DFT (PBEsol) predicts that monoclinic NiAu2 in C2/m has a formation energy from the elements of 0.06 eV per atom.
revTPSS gives Pb4SnSSe4 in C2/m (remark: doubtful: it includes the strain energy of another functional's geometry) a formation energy from the elements of -0.55 eV per atom.
PET-MAD-S 1.6 (machine-learned potential) gives monoclinic Sr5SnS6 in C2/m a formation energy from the elements of -2.15 eV per atom.
BLYP predicts that beta-magnesium molybdate (remark: doubtful: it includes the strain energy of another functional's geometry) has a formation energy from the elements of -2.52 eV per atom. As measured, it has a formation enthalpy of -329.9 kcal/mol (298 K).
BLYP predicts that tetragonal TaPd8 in I4/mmm (remark: doubtful: it includes the strain energy of another functional's geometry) has a formation energy from the elements of -0.26 eV per atom.
hybrid DFT (HSE06) predicts that trigonal KIrS2 in P-3m1 has a formation energy from the elements of -0.88 eV per atom.
optPBE-vdW gives orthorhombic PtAuGa2 in Pmc2_1 a formation energy from the elements of -0.43 eV per atom.
PET-MAD-S 1.6 (machine-learned potential) gives orthorhombic CaMg3CuSe5 in Imm2 a formation energy from the elements of -1.28 eV per atom.
DFT (LDA) predicts that double perovskite Sr2IrCuO6 (remark: not the ground state; doubtful: it includes the strain energy of another functional's geometry) has a formation energy from the elements of -2.04 eV per atom.
hybrid DFT (HSE06) gives NiAu6Cu5 in Immm (remark: doubtful: it includes the strain energy of another functional's geometry) a formation energy from the elements of -0.04 eV per atom.
r²SCAN+rVV10 predicts that VNi3 in P63/mmc has a formation energy from the elements of -0.21 eV per atom.
DFT (PBEsol) predicts that monoclinic NbW3CoNi3Ge4 in Pm has a formation energy from the elements of -0.21 eV per atom.